Calculated properties

DFT-r2SCAN run on NbRuCu [I4mm], Ta substituting for Nb, 1 in 9 finished: substitution energy E_sub = -0.21 eV
SevenNet-l3i5 (machine-learned potential) run on BaRhF6 [R-3m, no. 166], S dopant on a F site (S_F), 1/18 substitution finished: substitution energy E_sub = 3.10 eV